According to GGA-PBE, a tetragonal LaNi2Si2(1 0 0) slab [I4/mmm] (thickness t = 6.1 Å) (remark: doubtful) has an average DOS within approximately ±0.2 eV of the Fermi level of 0.625 states/eV per atom.
According to GGA-PBEsol, a B2 ScAg(1 1 0) slab (thickness t = 7.3 Å) has an average DOS within approximately ±0.2 eV of the Fermi level of 1.240 states/eV per atom.
According to GGA-PBE, a hexagonal Co3Ge2(11-20) slab [P-6m2] (thickness t = 7.7 Å) has an average DOS within approximately ±0.2 eV of the Fermi level of 1.023 states/eV per atom, a DOS spin polarization near EF of -33.72 % and a highest spin moment of any atom of 0.954 Bohr magnetons.
At the GGA-PBE level, monoclinic CoNiSi2 [P21] shows an average DOS within approximately ±0.2 eV of the Fermi level of 0.420 states/eV per atom.
At the GGA-PBE level, the (0001) surface of alpha-Zr [P63/mmc] (10.2 Å film) shows an average DOS within approximately ±0.2 eV of the Fermi level of 1.589 states/eV per atom.
At the GGA-PBEsol level, an orthorhombic Ru2CoNi(1 1 0) slab [Pmmm] (thickness t = 8.4 Å) shows an average DOS within approximately ±0.2 eV of the Fermi level of 1.385 states/eV per atom, a DOS spin polarization near EF of -3.92 % and a highest spin moment of any atom of 1.104 Bohr magnetons.
According to GGA-PBEsol, an orthorhombic NiCuZn2(1 1 0) slab [Pmmm] (thickness t = 8.3 Å) (remark: doubtful) has an average DOS within approximately ±0.2 eV of the Fermi level of 0.408 states/eV per atom.
At the rev-vdW-DF2 level, an orthorhombic PtGa4(1 1 0) slab [Ccce] (thickness t = 10.1 Å) shows an average DOS within approximately ±0.2 eV of the Fermi level of 0.352 states/eV per atom.